Calculated properties

DFT-r2SCAN run on Li3YB2O6 in P2_1/c, at 300 K finished: phonon thermal conductivity (κph) = 3.3 W/(m K), monoisotopic lattice thermal conductivity = 3.3 W/(m K), lattice thermal conductivity at a grain size of 100 nm = 2.6 W/(m K), lattice thermal diffusivity = 1.3 mm²/s, CV = 2.59 MJ/(m³ K), anharmonic phonon linewidth as a percentage of phonon frequency (weighted by heat capacity) = 2.2
DFT-r2SCAN run on Li8GeO6 in P6_3cm, at 300 K finished: median phonon mean free path for heat conduction = 36 nm, median vg of heat-carrying phonons = 4.4 km/s, median lifetime of heat-carrying phonons = 7.9 ps
r²SCAN + spin-orbit coupling run on Zn3Al2Te6 in R3, electrons finished: S (600 K, doping 1e+18 cm⁻³) = -714 μV/K, S (600 K, doping 1e+19 cm⁻³) = -516 μV/K, S (600 K, doping 1e+20 cm⁻³) = -319 μV/K, S (600 K, doping 1e+21 cm⁻³) = -130 μV/K
HSE06 + spin-orbit coupling run on ScAlB2O6 in R-3, conduction electrons finished: S (300 K, doping 1e+18 cm⁻³) = -715 μV/K, S (300 K, doping 1e+19 cm⁻³) = -517 μV/K, S (300 K, doping 1e+20 cm⁻³) = -321 μV/K, S (300 K, doping 1e+21 cm⁻³) = -145 μV/K
DFT-r2SCAN run on Ti5Ga2N3 in R-3m finished: calculated band gap Eg = 0.00 eV
r²SCAN+U run on double perovskite MnZnLa2O6 finished: square root of the a-axis mean-square displacement of Mn at 298 K = 0.056 Å, u_rms(Mn) along b at 298 K = 0.056 Å, rms thermal displacement of Mn atoms parallel to c at 298 K = 0.058 Å, square root of the a-axis mean-square displacement of O at 298 K = 0.083 Å, u_rms(O) along b at 298 K = 0.088 Å, rms thermal displacement of O atoms parallel to c at 298 K = 0.085 Å
r²SCAN+rVV10 run on scandium trichloride in R-3, at 600 K finished: phonon frequency below which 50% of the heat is carried = 47 cm⁻¹, phonon frequency below which 90% of the heat is carried = 130 cm⁻¹
r²SCAN + spin-orbit coupling run on cristobalite-like germanium(IV) selenide in I-42d, positive charge carriers (holes) finished: S (600 K, doping 1e+18 cm⁻³) = 657 μV/K, S (600 K, doping 1e+19 cm⁻³) = 462 μV/K, S (600 K, doping 1e+20 cm⁻³) = 286 μV/K, S (600 K, doping 1e+21 cm⁻³) = 156 μV/K